Simulation summary

With a dielectric-dependent hybrid + spin-orbit coupling, we obtain for the junction between BaSnO₃ and PbHfO₃ (substrate: BaHf₀.₅Ti₀.₅O₃(001)) (remark: this method failed a lab check: barrier for electrons) an electron barrier from the first layer into the second of 1.56 eV.
Calculations on the junction between Hg₀.₃₁₂₅Zn₀.₆₈₇₅S₀.₃₁₂₅Se₀.₆₈₇₅ and Ge (substrate: Ge(110)) with HSE06 + spin-orbit coupling (remark: this method failed a lab check: barrier for electrons) yield an electron barrier from the first layer into the second of 0.337 eV.
Calculations on the junction between MgSe and CdₓMg₁₋ₓS (x = 0.5625) (substrate: InP(001)) with HSE06 + spin-orbit coupling yield an electron barrier from the first layer into the second of -0.704 eV, a hole barrier from the first layer into the second of 0.0676 eV, a theoretical first layer's gap of 3.52 eV and a theoretical second layer's gap of 2.89 eV.
With HSE06 + spin-orbit coupling, we obtain for In0.75Ga0.25P/In0.625Al0.375As on InP(001) an electron barrier from the first layer into the second of 0.00500 eV, a hole barrier from the first layer into the second of -0.194 eV, a theoretical first layer's gap of 1.34 eV and a theoretical second layer's gap of 1.15 eV.
Calculations on the junction between In₀.₁₂₅Al₀.₁₂₅Ga₀.₇₅As and InₓGa₁₋ₓAs (x = 0.0625) (substrate: GaAs(001)) with HSE06 + spin-orbit coupling yield an electron barrier from the first layer into the second of -0.0478 eV, a hole barrier from the first layer into the second of -0.0408 eV, a theoretical first layer's gap of 1.28 eV and a theoretical second layer's gap of 1.19 eV.
Calculations on the junction between ZnₓCd₁₋ₓSe (x = 0.375) and Cd₀.₅₆₂₅Mg₀.₄₃₇₅S₀.₉₃₇₅Te₀.₀₆₂₅ (substrate: Zn₀.₆₂₅Cd₀.₃₇₅Se(001)) with HSE06 + spin-orbit coupling yield an electron barrier from the first layer into the second of 0.340 eV, a hole barrier from the first layer into the second of 0.612 eV, a theoretical first layer's gap of 1.60 eV and a theoretical second layer's gap of 2.55 eV.
With HSE06 + spin-orbit coupling, we obtain for the junction between Ge and Al₀.₂₅Ga₀.₇₅As₀.₉₃₇₅P₀.₀₆₂₅ (substrate: Ge(110)) (remark: this method failed a lab check: barrier for electrons) an electron barrier from the first layer into the second of 0.176 eV.
With HSE06 + spin-orbit coupling, we obtain for the junction between InₓGa₁₋ₓAs (x = 0.75) and In₀.₁₈₇₅Al₀.₃₁₂₅Ga₀.₅As₀.₈₁₂₅P₀.₁₈₇₅ (substrate: In₀.₅Al₀.₅As(001)) an electron barrier from the first layer into the second of 0.658 eV, a hole barrier from the first layer into the second of 0.161 eV, a theoretical first layer's gap of 0.450 eV and a theoretical second layer's gap of 1.27 eV.
Calculations on the junction between GaAs₁₋ₓSbₓ (x = 0.4375) and In₀.₁₂₅Al₀.₆₂₅Ga₀.₂₅As (substrate: GaAs(001)) with HSE06 + spin-orbit coupling yield an electron barrier from the first layer into the second of 0.0955 eV, a hole barrier from the first layer into the second of 0.891 eV, a theoretical first layer's gap of 0.866 eV and a theoretical second layer's gap of 1.85 eV.
Calculations on the junction between In₀.₁₂₅Al₀.₈₁₂₅Ga₀.₀₆₂₅N and GaN (substrate: In₀.₁₂₅Ga₀.₈₇₅N(0001)) with HSE06 + spin-orbit coupling yield an electron barrier from the first layer into the second of -0.609 eV, a theoretical first layer's gap of 4.03 eV and a theoretical second layer's gap of 3.04 eV.
With HSE06 + spin-orbit coupling, we obtain for the junction between ZnO and Mg₀.₁₈₇₅Cd₀.₁₂₅Zn₀.₆₈₇₅O (substrate: ZnO(0001)) an electron barrier from the first layer into the second of -0.101 eV, a theoretical first layer's gap of 2.47 eV and a theoretical second layer's gap of 2.47 eV.
Calculations on the junction between In₀.₂₅Ga₀.₇₅As₀.₂₅Sb₀.₇₅ and In₀.₀₆₂₅Ga₀.₉₃₇₅As₀.₅Sb₀.₅ (substrate: GaSb(001)) with HSE06 + spin-orbit coupling yield an electron barrier from the first layer into the second of -0.126 eV, a hole barrier from the first layer into the second of 0.0479 eV, a theoretical first layer's gap of 0.323 eV and a theoretical second layer's gap of 0.244 eV.
With HSE06 + spin-orbit coupling, we obtain for AlP/GaP on GaAs0.0625P0.9375(001) an electron barrier from the first layer into the second of 0.572 eV, a hole barrier from the first layer into the second of -0.617 eV, a theoretical first layer's gap of 2.23 eV and a theoretical second layer's gap of 2.18 eV. When the interface of AlP with GaP (zincblende) is measured, the valence band offset is 0.55 eV (GaP's edge is the higher).
With a dielectric-dependent hybrid + spin-orbit coupling, we obtain for the junction between β-(AlₓGa₁₋ₓ)₂O₃ (x = 0.625) and β-Ga₂O₃ (substrate: β-Ga₂O₃(010)) an electron barrier from the first layer into the second of -1.27 eV, a theoretical first layer's gap of 6.37 eV and a theoretical second layer's gap of 5.04 eV.
Calculations on β-AlGaO3/β-Al0.5In0.25Ga1.25O3 on β-AlGaO3(010) with a dielectric-dependent hybrid + spin-orbit coupling yield an electron barrier from the first layer into the second of -0.971 eV, a theoretical first layer's gap of 6.41 eV and a theoretical second layer's gap of 5.25 eV.
Calculations on the junction between AlAs and GaAs (substrate: GaAs(110)) with HSE06 + spin-orbit coupling yield an electron barrier from the first layer into the second of -0.0820 eV, a hole barrier from the first layer into the second of -0.582 eV, a theoretical first layer's gap of 1.97 eV and a theoretical second layer's gap of 1.30 eV. Measurements on the interface of AlAs with GaAs find a valence band offset of 0.45 eV (GaAs's edge is the higher, average of experiments, uncertainty about 0.2 eV). Measurements on the interface of GaAs with AlAs find a conduction band offset of 0.29 eV (AlAs's edge is the higher, 300 K).
With HSE06 + spin-orbit coupling, we obtain for the junction between InₓGa₁₋ₓSb (x = 0.125) and In₀.₀₆₂₅Al₀.₄₃₇₅Ga₀.₅As₀.₃₇₅Sb₀.₆₂₅ (substrate: InAs(001)) an electron barrier from the first layer into the second of 0.0786 eV, a hole barrier from the first layer into the second of 0.384 eV, a theoretical first layer's gap of 0.468 eV and a theoretical second layer's gap of 0.930 eV.
Calculations on the junction between InₓGa₁₋ₓAs (x = 0.8125) and In₀.₆₈₇₅Al₀.₂₅Ga₀.₀₆₂₅As₀.₉₃₇₅P₀.₀₆₂₅ (substrate: InP(001)) with HSE06 + spin-orbit coupling yield an electron barrier from the first layer into the second of 0.347 eV, a hole barrier from the first layer into the second of 0.203 eV, a theoretical first layer's gap of 0.421 eV and a theoretical second layer's gap of 0.972 eV.
With HSE06 + spin-orbit coupling, we obtain for Si0.125Ge0.875/Si0.59375Ge0.40625 on Si0.25Ge0.75(001) an electron barrier from the first layer into the second of -0.415 eV, a hole barrier from the first layer into the second of 0.331 eV, a theoretical first layer's gap of 0.856 eV and a theoretical second layer's gap of 0.772 eV.
With HSE06 + spin-orbit coupling, we obtain for the junction between Si₁₋ₓGeₓ (x = 0.1875) and Si₁₋ₓSnₓ (x = 0.09375) (substrate: Si₀.₈₁₂₅Ge₀.₁₈₇₅(001)) an electron barrier from the first layer into the second of -0.0552 eV, a hole barrier from the first layer into the second of -0.197 eV, a theoretical first layer's gap of 1.04 eV and a theoretical second layer's gap of 0.788 eV.
Calculations on the junction between GaP and AlP (substrate: AlP(001)) with HSE06 + spin-orbit coupling yield an electron barrier from the first layer into the second of -0.531 eV, a hole barrier from the first layer into the second of 0.632 eV, a theoretical first layer's gap of 2.15 eV and a theoretical second layer's gap of 2.25 eV. In experiments on the interface of AlP with GaP (zincblende), the valence band offset is 0.55 eV (GaP's edge is the higher).
Calculations on MgS0.1875Se0.8125/InAs0.625P0.375 on InAs0.625P0.375(110) with HSE06 + spin-orbit coupling (remark: this method failed a lab check: barrier for electrons) yield an electron barrier from the first layer into the second of -1.03 eV.
With a dielectric-dependent hybrid + spin-orbit coupling, we obtain for BaZr0.5Sn0.5O3/LaScO3 on BaZr0.5Sn0.5O3(001) (remark: this method failed a lab check: barrier for electrons) an electron barrier from the first layer into the second of -0.0213 eV.
Calculations on the junction between BaTiO₃ and BiScO₃ (substrate: BiScO₃(001)) with a dielectric-dependent hybrid + spin-orbit coupling (remark: this method failed a lab check: barrier for electrons) yield an electron barrier from the first layer into the second of 0.935 eV.